Calculated properties

Formula & Symmetry & Functional & Remark & Formation energy from the elements [eV atom⁻¹] \\
\hline
tetragonal CdPb2SeTe2 & I-4m2 & DFT-LDA & - & -0.18 \\
Ti2WGe2Si4 & C222 & HSE & doubtful: it includes the strain energy of another functional's geometry & -0.42 \\
trigonal Mo2Al & P-3m1 & DFT-LDA & - & -0.15 \\
tetragonal ZrIn2Ga & I4/mmm & GGA-PBEsol & - & -0.39 \\
monoclinic In2Al2PSbAs2 & Pm & GGA-PBEsol & - & -0.24 \\
Al2Ga2GeAs2Se & C2 & DFT-LDA & doubtful: it includes the strain energy of another functional's geometry & -0.34 \\
trigonal In4Al2N5As & P3m1 & r²SCAN & - & -0.35 \\
orthorhombic TaNb2MoCo2 & Fmm2 & HSE & - & 0.07 \\
monoclinic In2BNSb2 & Cm & r2SCAN+SOC & - & 0.08 \\
trigonal Cd5ZnSe4Te2 & P3m1 & DFT-LDA & doubtful: it includes the strain energy of another functional's geometry & -0.45 \\
tetragonal Zr5VAu2 & P-4m2 & rev-vdW-DF2 & not the ground state; doubtful: it includes the strain energy of another functional's geometry & -0.28 \\
Cu2CdSnTe4 & I-42m & GGA-PBEsol & - & -0.17 \\
orthorhombic IrCuAl2 & Cmme & GGA-PBEsol & - & -0.66 \\
monoclinic magnesium hexafluorostannate & C2/m & WC & - & -2.90 \\
tetragonal YLuV2Se8 & I-4 & r²SCAN & - & -1.08 \\
orthorhombic TaNbV2O10 & Amm2 & N12 & doubtful: it includes the strain energy of another functional's geometry & -2.38 \\